Calculated properties

compound; case; method; remark; result
hydroxylated α-cristobalite SiO2(101) with 4.9 single silanols per nm²; "reaction O-SiH3* + H2O2 → O-SiH2(OH)* + H2O (oxidant's insertion; following O-H* + SiH3(NiPr2) → O-SiH3* + HNiPr2; the grafted Si is bonded to one O of the surface), 1.63 nm² simulation cell"; transition-state theory on rev-vdW-DF2//r2SCAN+rVV10; not checked against measurements; "log10 r (r in s⁻¹ per free site), from the gas phase at 1 Torr and 100 °C 1.8; log10 r (r in s⁻¹ per free site), from the gas phase at 1 Torr and 200 °C 1.5; log10 r (r in s⁻¹ per free site), from the gas phase at 1 Torr and 300 °C 1.3; log10 r (r in s⁻¹ per free site), from the gas phase at 1 Torr and 400 °C 1.2; log₁₀ of the first-order rate constant for crossing the barrier from an intermediate, in s⁻¹, at 100 °C -7.2; log₁₀ of the first-order rate constant for crossing the barrier from an intermediate, in s⁻¹, at 200 °C -3.3"
H-covered Si(001)-2×1; "reaction GeH4(g) + H* → GeH3* + H2(g) (exchange with a surface group; the molecule's Ge atom gives one of its own H atoms to the leaving group, and takes the surface's) at a surface Ge atom next to Si, 2.36 nm² cell"; transition-state theory on rev-vdW-DF2//r2SCAN+rVV10; not checked against measurements; "log10 r (r in s⁻¹ per free site), from the gas phase at 1 Torr and 400 °C -8.3; log10 r (r in s⁻¹ per free site), from the gas phase at 1 Torr and 600 °C -5.1; log10 r (r in s⁻¹ per free site), from the gas phase at 1 Torr and 800 °C -3.1; log10 r (r in s⁻¹ per free site), from the gas phase at 1 Torr and 1000 °C -1.7"
Si(100)-(2×1) surface with every surface dimer terminated by one H per atom; "etch step (*O)(*Si)(*SiH)SiF + HF(g) → (*O)(*SiH)SiF2 + *SiH (HF breaking the Si-Si back bond; O inserted in one of its back bonds), in-plane supercell area: 1.18 nm2"; transition-state theory on rev-vdW-DF2//r2SCAN+rVV10; r2SCAN+rVV10 missed its lab check on barriers; "log10 r (r in s⁻¹ per free site) from the gas phase at 1 Torr, 25 °C -16.5; log10 r (r in s⁻¹ per free site) from the gas phase at 1 Torr, 250 °C -8.1; log10 r (r in s⁻¹ per free site) from the gas phase at 1 Torr, 600 °C -3.5; log10 of the first-order rate constant in s⁻¹ for reaction of the adsorbed reactant at 25 °C -12.5; log10 of the first-order rate constant in s⁻¹ for reaction of the adsorbed reactant at 250 °C -1.8; log10 of the first-order rate constant in s⁻¹ for reaction of the adsorbed reactant at 600 °C 3.9"